According to scalar-relativistic MP2, a pair of neutral Fe and Cs atoms in vacuum (lowest electronic state found, classical scattering by the repulsive part of the potential, by centre-of-mass energy) (remark: not checked against measurements; less sure, as one determinant describes the pair poorly; far from CCSD(T), as second order isn't enough) has a cross section for momentum transfer at an energy of 100 eV of 4.33 Å², a cross section for momentum transfer at an energy of 300 eV of 2.77 Å², a cross section for momentum transfer at an energy of 1000 eV of 1.53 Å² and a cross section for momentum transfer at an energy of 3000 eV of 0.804 Å².

At the scalar-relativistic r2SCAN level, an isolated pair of neutral V and Pd atoms (lowest electronic state found, classical scattering by the repulsive part of the potential, by centre-of-mass energy) (remark: not checked against measurements) shows a cross section for momentum transfer at an energy of 100 eV of 3.79 Å², a cross section for momentum transfer at an energy of 300 eV of 2.42 Å², a cross section for momentum transfer at an energy of 1000 eV of 1.37 Å² and a cross section for momentum transfer at an energy of 3000 eV of 0.713 Å².

According to scalar-relativistic r2SCAN, an isolated pair of neutral Ni and Sb atoms (lowest electronic state found, classical scattering by the repulsive part of the potential, by centre-of-mass energy) (remark: not checked against measurements) has a cross section for momentum transfer at an energy of 100 eV of 4.32 Å², a cross section for momentum transfer at an energy of 300 eV of 2.79 Å², a cross section for momentum transfer at an energy of 1000 eV of 1.51 Å² and a cross section for momentum transfer at an energy of 3000 eV of 0.805 Å².

At the scalar-relativistic CCSD(T) level, a pair of neutral Kr and Rb atoms in vacuum (lowest electronic state found, classical scattering by the repulsive part of the potential, by centre-of-mass energy) (remark: not checked against measurements) shows a cross section for momentum transfer at an energy of 100 eV of 5.35 Å², a cross section for momentum transfer at an energy of 300 eV of 3.05 Å², a cross section for momentum transfer at an energy of 1000 eV of 1.53 Å² and a cross section for momentum transfer at an energy of 3000 eV of 0.803 Å².

According to scalar-relativistic Hartree-Fock, a pair of neutral Pd and Hf atoms in vacuum (lowest electronic state found, classical scattering by the repulsive part of the potential, by centre-of-mass energy) (remark: not checked against measurements) has a cross section for momentum transfer at an energy of 100 eV of 4.85 Å², a cross section for momentum transfer at an energy of 300 eV of 3.24 Å², a cross section for momentum transfer at an energy of 1000 eV of 1.93 Å² and a cross section for momentum transfer at an energy of 3000 eV of 1.09 Å².

At the scalar-relativistic ωB97M-V level, a pair of neutral He and N atoms in vacuum (lowest electronic state found, classical scattering by the repulsive part of the potential, by centre-of-mass energy) (remark: not checked against measurements) shows a cross section for momentum transfer at an energy of 100 eV of 0.570 Å², a cross section for momentum transfer at an energy of 300 eV of 0.255 Å², a cross section for momentum transfer at an energy of 1000 eV of 0.0759 Å² and a cross section for momentum transfer at an energy of 3000 eV of 0.0184 Å².

At the scalar-relativistic CCSD(T) level, a pair of neutral C and Lu atoms in vacuum (lowest electronic state found, classical scattering by the repulsive part of the potential, by centre-of-mass energy) (remark: not checked against measurements; less sure, as one determinant describes the pair poorly) shows a cross section for momentum transfer at an energy of 100 eV of 2.53 Å², a cross section for momentum transfer at an energy of 300 eV of 1.54 Å² and a cross section for momentum transfer at an energy of 1000 eV of 0.767 Å².

According to scalar-relativistic LDA, an isolated pair of neutral Ar atoms (lowest electronic state found, classical scattering by the repulsive part of the potential, by centre-of-mass energy) (remark: the same calculation in r2SCAN missed its lab check on noble gases' repulsion below 80 eV) has a cross section for momentum transfer at an energy of 100 eV of 3.64 Å², a cross section for momentum transfer at an energy of 300 eV of 2.03 Å², a cross section for momentum transfer at an energy of 1000 eV of 0.888 Å² and a cross section for momentum transfer at an energy of 3000 eV of 0.382 Å².

According to scalar-relativistic LDA, a pair of neutral As and Sb atoms in vacuum (lowest electronic state found, classical scattering by the repulsive part of the potential, by centre-of-mass energy) (remark: not checked against measurements) has a cross section for momentum transfer at an energy of 100 eV of 4.68 Å², a cross section for momentum transfer at an energy of 300 eV of 3.00 Å², a cross section for momentum transfer at an energy of 1000 eV of 1.69 Å² and a cross section for momentum transfer at an energy of 3000 eV of 0.882 Å².

According to scalar-relativistic r2SCAN, a pair of neutral Sr and In atoms in vacuum (lowest electronic state found, classical scattering by the repulsive part of the potential, by centre-of-mass energy) (remark: not checked against measurements) has a cross section for momentum transfer at an energy of 100 eV of 5.27 Å², a cross section for momentum transfer at an energy of 300 eV of 3.23 Å², a cross section for momentum transfer at an energy of 1000 eV of 1.81 Å² and a cross section for momentum transfer at an energy of 3000 eV of 0.953 Å².

At the scalar-relativistic MP2 level, an isolated pair of neutral Al and Si atoms (lowest electronic state found, classical scattering by the repulsive part of the potential, by centre-of-mass energy) (remark: not checked against measurements) shows a cross section for momentum transfer at an energy of 100 eV of 2.66 Å², a cross section for momentum transfer at an energy of 300 eV of 1.41 Å², a cross section for momentum transfer at an energy of 1000 eV of 0.644 Å² and a cross section for momentum transfer at an energy of 3000 eV of 0.253 Å².

At the scalar-relativistic r2SCAN level, a pair of neutral Na and Ti atoms in vacuum (lowest electronic state found, classical scattering by the repulsive part of the potential, by centre-of-mass energy) (remark: not checked against measurements) shows a cross section for momentum transfer at an energy of 100 eV of 2.89 Å², a cross section for momentum transfer at an energy of 300 eV of 1.49 Å², a cross section for momentum transfer at an energy of 1000 eV of 0.690 Å² and a cross section for momentum transfer at an energy of 3000 eV of 0.299 Å².

According to scalar-relativistic Hartree-Fock, a pair of neutral Xe and Bi atoms in vacuum (lowest electronic state found, classical scattering by the repulsive part of the potential, by centre-of-mass energy) (remark: not checked against measurements) has a cross section for momentum transfer at an energy of 100 eV of 6.76 Å², a cross section for momentum transfer at an energy of 300 eV of 4.25 Å², a cross section for momentum transfer at an energy of 1000 eV of 2.44 Å² and a cross section for momentum transfer at an energy of 3000 eV of 1.34 Å².

According to scalar-relativistic r2SCAN, an isolated pair of neutral Y and Rh atoms (lowest electronic state found, classical scattering by the repulsive part of the potential, by centre-of-mass energy) (remark: not checked against measurements) has a cross section for momentum transfer at an energy of 100 eV of 4.45 Å², a cross section for momentum transfer at an energy of 300 eV of 2.99 Å², a cross section for momentum transfer at an energy of 1000 eV of 1.74 Å² and a cross section for momentum transfer at an energy of 3000 eV of 0.915 Å².

According to scalar-relativistic PBE0, an isolated pair of neutral Sb and Xe atoms (lowest electronic state found, classical scattering by the repulsive part of the potential, by centre-of-mass energy) (remark: not checked against measurements) has a cross section for momentum transfer at an energy of 100 eV of 6.21 Å², a cross section for momentum transfer at an energy of 300 eV of 3.86 Å², a cross section for momentum transfer at an energy of 1000 eV of 2.16 Å² and a cross section for momentum transfer at an energy of 3000 eV of 1.14 Å².

According to scalar-relativistic CCSD(T), a pair of neutral K and Mn atoms in vacuum (lowest electronic state found, classical scattering by the repulsive part of the potential, by centre-of-mass energy) (remark: not checked against measurements; less sure, as one determinant describes the pair poorly) has a cross section for momentum transfer at an energy of 100 eV of 3.20 Å², a cross section for momentum transfer at an energy of 300 eV of 1.83 Å², a cross section for momentum transfer at an energy of 1000 eV of 0.961 Å² and a cross section for momentum transfer at an energy of 3000 eV of 0.454 Å².